Calculated properties

We ran rev-vdW-DF2 on BaInNH2 (space group P-6m2) and found that its formation energy is 0.14 eV atom⁻¹. We ran DFT (PBEsol) on TaW2 (space group I4/mmm) and found that its formation energy is -0.11 eV atom⁻¹.